First-principles data

Calculations on Ta2VO6 in P42/mnm with HSE06, on the structure from r2SCAN+U yield a high-frequency dielectric constant (HSE06) of 5.55.
Calculations on cubic IrBe4Al in F-43m with HSE06 with spin-orbit coupling where it matters, at 300 K yield a density of states effective mass for electrons mde with the HSE06 hybrid functional of 0.49 m₀.
Calculations on rhombohedral Li2Ti2O3 in R-3m with HSE06 with spin-orbit coupling where it matters, averaged at 300 K, over all directions yield an avg. mh* at the HSE06 level of 0.46 m₀.
Calculations on NaPt2Si2 in I4/mmm with DFT-LDA yield an enthalpy of formation of -0.56 eV atom⁻¹.
Calculations on MgSi4N6 in P21/m with r2SCAN meta-GGA yield a cell volume per atom of 14.0 A^3/atom.
Calculations on trigonal Sc2Zr6TiC9 in P-31m with r2SCAN meta-GGA yield a net spin moment of 0.00 μ_B/atom.
Calculations on Sc2B2N in R-3m with r2SCAN meta-GGA yield an incompressibility of 199 GPa.
Calculations on rhombohedral MgAs2Te2Se2 in R-3m (temperature: 300, bands: hse06, carriers: electrons, doping: 19) with strained cells' levels (r2SCAN, without spin-orbit coupling) yield an electron deformation potential of 2.2 eV.
Calculations on hexagonal WS2 in P63/mmc (carriers: holes) with PBEsol, with HSE06's band energies yield a ρ_acoustic/ρ_total for holes, to the nearest 5% of 70 % and a HSE06 valence-band density-of-states mass of 0.54 m₀.
With an optimally tuned hybrid (PBE-based, with a spin-orbit correction), we obtain for ferroelectric LiNbO3 in R3c a calculated optimally tuned hybrid-functional separation between the lowest direct gap and the fundamental gap of 0.09 eV.
Calculations on trigonal Ga2As2HBr in P3m1 with HSE06+D3 yield a cell volume per atom of 21.7 A^3/atom.
Calculations on rhombohedral Ca3Al2C2O2 in R-3m (temperature: 300, grain: 20) with Boltzmann equation in r2SCAN yield a mean κ_lat at T = 300 K obtained by solving the phonon Boltzmann equation with r2SCAN force constants of 15.00 W m⁻¹ K⁻¹, a lattice thermal conductivity along the least conductive direction at 300 K (BTE, r2SCAN) of 10.74 W m⁻¹ K⁻¹, an anisotropy factor κ_lat(max)/κ_lat(min) at T = 300 K from the BTE with the r2SCAN meta-GGA of 1.60, a mean phonon Γ/ω at 300 K (r2SCAN BTE) of 1.13 %, a wave-like tunneling fraction of the lattice thermal conductivity at 300 K from the Boltzmann transport equation with r2SCAN of 2.14 % and an average lattice thermal conductivity at 300 K for a grain size of 20 nm (r2SCAN) of 6.6 W m⁻¹ K⁻¹.
With r2SCAN meta-GGA, we obtain for trigonal CaY2Se3 in P-3m1 a cell volume per atom of 24.6 A^3/atom.
With r2SCAN meta-GGA, we obtain for hexagonal MoN2 in P-6m2 an enthalpy of formation of -0.40 eV atom⁻¹.
When AgInS2 (chalcopyrite, I-42d) is measured, the density is 4.97 g/cm³. With r2SCAN meta-GGA, we obtain for AgInS2 in R3m a theoretical density of 5.43 g/cm³, an E_compound − E_competing phases of 59 meV/atom and a cohesive energy of 3.31 eV atom⁻¹.
Calculations on monoclinic HfZr2N4 in C2/m with HSE06 hybrid DFT yield a net spin moment of 0.00 μ_B/atom.